Calculated properties

Within revTPSS, N5 Nb1 Ti3 Zr1 (#107) is found to have an average DOS within approximately ±0.4 eV of the Fermi level of 0.405 states/eV per atom.
Nitrogen-site carbon (CN) (next to 5 Hf and 1 Zr) in Hf3 N4 Zr1 (#139) (25% C substitution) was studied in WC, where its average DOS within approximately ±0.4 eV of the Fermi level equals 0.265 states/eV per atom.
Within LDA, hafnium-site tungsten (WHf) (next to 2 C and 4 N) in C2 Hf3 N1 (#139) (site fraction 1/15) is found to have an average DOS within approximately ±0.4 eV of the Fermi level of 0.205 states/eV per atom.
C3 Hf2 N1 Zr2 (#139) was studied in PBEsol, where its average DOS within approximately ±0.4 eV of the Fermi level equals 0.193 states/eV per atom and its mixing enthalpy with respect to P4/mmm ZrHfN2 and P4/mmm ZrHfC2 equals -43.54 meV/atom.
N substituting for C (site 1 of 6) in TaSiC2 (P3m1) (1 in 24) was studied in r2SCAN, where its average DOS within approximately ±0.4 eV of the Fermi level equals 0.145 states/eV per atom.
Within rVV10, Mo1 Te4 W1 (#11) is found to have an average DOS within approximately ±0.4 eV of the Fermi level of 0.327 states/eV per atom.
Within r2SCAN, neutral vanadium on the tungsten site (site 2 of 3) in S8 V1 W3 (#25) (24 atoms per supercell) (remark: doubtful) is found to have an average DOS within approximately ±0.4 eV of the Fermi level of 0.335 states/eV per atom.
Within PBEsol, aluminum-site germanium (GeAl) (site 1 of 2) in Al3 Sc1 (#123) (doped with 8.33% germanium and biaxially strained by -1.5% in the (001) plane) is found to have an average DOS within approximately ±0.4 eV of the Fermi level of 0.349 states/eV per atom.